the aqueous cleavage of the B-N bond of B(OH)2-NHB(NH2)2 (a cluster model of boron nitride) by water, 3 further explicit waters, in pure water, associative path by r2SCAN-D4/SMD//B3LYP-D4 (remark: this method missed its lab check; the change with temperature is unreliable) -> log10 of the Eyring rate per bond in s⁻¹ (80 °C, in pure water) 1.1, log10 of the Eyring rate per bond in s⁻¹ (160 °C, in pure water) 1.5
attack of an F⁻ ion on Ge(GeH3)3–H (a cluster mimicking germanium) with Ge–H bond cleavage under aqueous conditions, adduct-free direct pathway, 1 M etchant, 3 added explicit waters by LC-ωPBE-D3(BJ)/SMD//B3LYP-D4 (remark: this method missed its lab check; the change with temperature is unreliable; ωB97M-V's barriers for Ge and SiGe are far above those from measured etch rates) -> log10 of the Eyring rate per bond in s⁻¹ (80 °C, 1 mol/L of etchant) -15.8
aqueous cleavage of the Si-Si bond of Si(SiH3)(PH2)(OH)-SiH3 (a cluster model of silicon with phosphorus) by water, associative pathway in pure water, 3 extra explicit H2O by PBE0-D3(BJ)/SMD//B3LYP-D4 (remark: this method missed its lab check; the change with temperature is unreliable) -> log10 of the Eyring rate per bond in s⁻¹ (80 °C, in pure water) -4.1, log10 of the Eyring rate per bond in s⁻¹ (160 °C, in pure water) -2.6
neutral aqueous hydrolysis of Si(OH)3–OSiH3 (a cluster mimicking SiO2) at the Si–O bond, associative pathway in pure water, 4 extra explicit H2O by LC-ωPBE-D3(BJ)/SMD//B3LYP-D4 (remark: this method missed its lab check; the change with temperature is unreliable) -> log10 of the Eyring rate per bond in s⁻¹ (80 °C, in pure water) -1.3, log10 of the Eyring rate per bond in s⁻¹ (160 °C, in pure water) -0.7
oxidation of the Ge–Si bond in the SiGe cluster model Ge(SiH3)(OH)2-SiH3 by Cl2 in aqueous solution, oxidation in a single elementary step, 1 molar etchant, 3 more waters included explicitly by LC-ωPBE-D3(BJ)/SMD//B3LYP-D4 (remark: this method missed its lab check; the change with temperature is unreliable; ωB97M-V's barriers for Ge and SiGe are far above those from measured etch rates) -> log10 of the Eyring rate per bond in s⁻¹ (80 °C, 1 mol/L of etchant) -2.3
aqueous cleavage of the Si-Si bond of Si(OH)3-SiH2CH3 (a cluster model of carbon-doped silicon) by OH⁻, 3 additional explicit H₂O, etchant at 1 mol L⁻¹, associative reaction path by ωB97M-V/C-PCM//B3LYP-D4 (remark: this method missed its lab check; the change with temperature is unreliable; B3LYP-D4 and ωB97M-V disagree, so the saddle may be misplaced) -> log10 of the Eyring rate per bond in s⁻¹ (80 °C, 1 mol/L of etchant) 6.3
the aqueous cleavage of the Ti-N bond of TiF3-NH2 (a cluster model of the oxidised surface of a nitride of Ti) by F⁻, 3 further explicit waters, etchant at 1 mol/L, a path on which the metal first binds the new group by PBE0-D3(BJ)/SMD//B3LYP-D4 (remark: this method missed its lab check; the change with temperature is unreliable; the metal has fewer neighbors than in many solids, so may react far more easily than its film; the metal may hold too few waters; ωB97M-V's barriers on metals are below measured ones) -> log10 of the Eyring rate per bond in s⁻¹ (80 °C, 1 mol/L of etchant) 7.7
cleavage of the Si(OH)F-Si backbond by OH⁻ in water on an edge of the H-capped Si10 cage model of Si(100), 3 additional explicit H₂O, etchant at 1 mol L⁻¹, associative reaction path by PBE0-D3(BJ)/SMD//B3LYP-D4 (remark: this method missed its lab check; the change with temperature is unreliable) -> log10 of the Eyring rate per bond in s⁻¹ (80 °C, 1 mol/L of etchant) 2.7